* aqueous oxidation of the Si-H bond of SiH-H on an edge of a ten-atom cage cut from silicon and capped with H, as on a (100) face (a cluster model of silicon) by peracetic acid with HF, 3 further explicit waters, etchant at 1 mol/L, its parts already together, one-step oxidation: LC-ωPBE-D3(BJ)/SMD//B3LYP-D4 (remark: this method missed its lab check; the change with temperature is unreliable) base-10 logarithm of the per-bond Eyring rate in s⁻¹ at 80 °C and a pre-associated etchant concentration of 1 mol L⁻¹ -10.9
* MoOF$_{4}$* → MoOF$_{3}$* + F* on Mo(110) already carrying 7.1 × 10¹⁴ CH$_{3}$/cm², 1.12 nm² cell: rev-vdW-DF2 (remark: the barrier may be too high, as the path starts above the reactants' lowest state; the layer rearranges into a higher form than its reference, and a lower one may exist) TS Mo···F distance (bond cleavage) 2.39 Å, imaginary frequency of the transition state (magnitude, rigid slab) 126 cm-1, net Bader charge of the adsorbate at the transition state -2.18 e, ZPE correction to E$_{a}$,fwd -0.02 eV
* a-Si$_{3}$N$_{4}$ with 4.3 NH$_{2}$/nm² and 4.3 NH/nm², etch step (*N)3SiF + HCl(g) → (*N)2SiClF + *NH (HCl breaking the Si-N back bond), at the Si that starts bonded to F at 1.60, N at 1.73, N at 1.76 and N at 1.78 Å, whose 1.73 Å bond breaks, 1.16 nm² cell: rev-vdW-DF2//r2SCAN+rVV10 (remark: r2SCAN+rVV10 missed its lab check on barriers; a higher saddle may lie on the way; a lower path may exist; a proton is already shared or passed in the adsorbed state; its edge-sharing tetrahedra may be unusually reactive; one patch of a glass that a learned potential made; one site of one small amorphous model; the surface is metastable, as it has a lower form) ΔE‡ relative to the adsorbed reactants 1.53 eV
* alpha-GaN, V$_{N}$–Fe$_{Ga}$ pair, net spin 4 μB at charge 0 and 3 μB at charge -1: HISS (remark: such barriers missed their lab check, and real ones can be far lower) classical barrier to electron trapping by the defect in charge state 0, from configuration-coordinate curves 0.02 eV, activation barrier for capture of an electron at charge 0, Marcus model 0.02 eV, classical activation energy for hole capture at charge -1, from the CC diagram 1.66 eV, hole capture barrier from Marcus theory (initial charge state -1) 1.27 eV
* reaction Pt(CH3)3(Cp)* → Pt(CH3)2(Cp)* + CH3* on Pt(111): RPBE//rev-vdW-DF2 apparent activation barrier, referenced to the gas-phase reactant 1.73 eV
* the reaction HCHO* → HCO* + H* on Si-terminated Mo5Si3(110): rev-vdW-DF2 TS C···H distance (bond cleavage) 1.68 Å, imaginary frequency of the transition state (magnitude, rigid slab) 939 cm-1, net Bader charge of the adsorbate at the transition state -1.68 e, ZPE correction to E$_{a}$,fwd -0.17 eV
* one Se atom on freestanding h-BN monolayer with a Stone–Thrower–Wales defect, the relaxed defect's two sides differ, and one is called the upper, at the transition state for passing through: r2SCAN+rVV10 (remark: bonds of the sheet break open; new bonds form within the sheet; the atom heals the defect) largest harmonic wavenumber from the guest-only partial Hessian (sheet frozen) 416 cm-1, 2nd largest harmonic wavenumber from the guest-only partial Hessian (sheet frozen) 401 cm-1, 3rd highest guest frequency from a partial Hessian with the sheet frozen, negative if imaginary -126 cm-1
* conversion of adsorbed CH$_{3}$CH$_{2}$OH to adsorbed CH$_{2}$CH$_{2}$OH plus adsorbed hydrogen on Ru(0001) covered beforehand by 0.6 p-cymene per nm², 1.59 nm² cell, cymene: p-cymene: r2SCAN+rVV10//rev-vdW-DF2 (remark: the same calculation in rev-vdW-DF2 missed its lab check on clean surfaces' barriers; any barrier to entering the layer is left out) apparent activation barrier, referenced to the gas-phase reactant -0.24 eV